Calculated properties

formula & symmetry & system & theory & remark & energy relative to the Cm order with 71% unlike pairs [meV/atom] \\
\hline
CuGeSiP$_{3}$ & Cc & - & SOGGA11 & doubtful: it includes the strain energy of another functional's geometry & -4.326 \\
AgZnAlSe3 & Cm & Cm order with 57% unlike pairs & revTPSS & doubtful: it includes the strain energy of another functional's geometry & 10.39 \\
AgCdInSe$_{3}$ & Cm & Cm atomic arrangement with 57% mixed pairs & TPSSh & doubtful: it includes the strain energy of another functional's geometry & 5.331 \\
AgCdGaTe$_{3}$ & Cm & Cm atomic arrangement with 57% mixed pairs & PBEsol0 & doubtful: it includes the strain energy of another functional's geometry & 3.102 \\
BeCuGaSe$_{3}$ & Cm & Cm atomic arrangement with 57% mixed pairs & DFT-HSE06 & - & 36.45 \\
CuZnGaSe3 & Cm & Cm order with 57% unlike pairs & DFT-HSE06 & doubtful: it includes the strain energy of another functional's geometry & 32.67 \\